Calculated properties

According to LDA, rhombohedral InAl5N4As2 (R3, No. 146) has a calculated max. energy gap near EF of 0.562 eV and a calculated occupied-unoccupied gap of 0.562 eV.
According to TM, cubic Mg-Pt compound MgPt7 (Fm-3m, No. 225) has a D(E) averaged from about 0.4 eV below to about 0.4 eV above EF of 1.022 states/eV per atom.
At the r2SCAN+SOC level, tetragonal Rh-In-Sn compound Rh2In2Sn (100) (P4/mbm, No. 127) (thickness t = 7.1 Å) (remark: doubtful: it includes the strain energy of another functional's geometry) shows a surface energy per unit area of 1.2 J m-2.
At the LDA level, monoclinic yttrium tantalum selenide (YTa7Se4) (C2/m, No. 12) (close dopant pair) (remark: doubtful: it includes the strain energy of another functional's geometry) shows a pair interaction energy (negative = attractive) of -0.201 eV.